Calculated properties

We ran vdW-DF-cx on LuGeTe4 (Cmc2_1) (at 1.5 gigapascals) and found that its density of states N(E) averaged over approximately E_F ± 0.4 eV is 0.404 states/eV per atom.
We ran DFT-PBEsol on WTiSn2Se8 (C2/m) (remark: doubtful: the average over energy may be far from the value at the Fermi level itself, and can even change the other way) and found that its density of states N(E) averaged over approximately E_F ± 0.4 eV is 0.467 states/eV per atom.
When SbGaN2 (P-3m1) is calculated with LDA (VWN), the density of states N(E) averaged over approximately E_F ± 0.4 eV is 0.175 states/eV per atom.
We ran vdW-DF2 on Mo2TiPtSe8 (P2/m) (at 2 gigapascals) and found that its density of states N(E) averaged over approximately E_F ± 0.4 eV is 0.659 states/eV per atom.
When Fe13CoIr2 (P4/mmm) is calculated with DFT-HSE06, the density of states N(E) averaged over approximately E_F ± 0.4 eV is 0.298 states/eV per atom, the spin polarisation near the Fermi level is -21.39 % and the maximum site-projected spin moment is 3.252 μ_B.
When Ag3Cu3Pt (Cmcm) (-0.5% (100) biaxial strain) is calculated with DFT-PBEsol, the density of states N(E) averaged over approximately E_F ± 0.4 eV is 0.294 states/eV per atom, the elastic strain energy is 0.446 meV/atom and the mean biaxial stress (tension positive) is -0.958 GPa.
When Ta3ReS8 (P-6m2) (+3% (0001) biaxial strain) is calculated with rev-vdW-DF2, the density of states N(E) averaged over approximately E_F ± 0.4 eV is 0.621 states/eV per atom, the elastic strain energy is 25.63 meV/atom and the mean biaxial stress (tension positive) is 7.083 GPa.
We ran SCAN+rVV10 on Ba2Cr4As4N (Pmmm) (spin-unpolarized) and found that its density of states N(E) averaged over approximately E_F ± 0.4 eV is 0.815 states/eV per atom.